Calculated properties

Calculations on an O atom (neighbours Ga at 1.86 Å (which has 3 O), Zn at 1.95 Å (4 O), Zn at 2.09 Å (5 O), In at 2.27 Å (6 O); 3.51 Å from the defect) at an O vacancy holding one H (charge 0; as H on metal; the missing O was bonded to 1 In, 1 Ga and 1 Zn; nearest metals Ga at 2.0 Å, In at 2.0 Å, Zn at 2.1 Å, Zn at 2.8 Å and Ga at 3.0 Å) in InGaZnO₄ quenched into the amorphous state at 3 K ps⁻¹ with LAK on r2SCAN geometries (remark: a learned potential made the glass; it may ionize in a larger cell; this form is never the stable one in HSE06) yield a s-orbital spin population in the atom's PAW sphere of 0.005 electrons and a l = 1 projected spin population in the atom's PAW augmentation sphere of 0.039 electrons.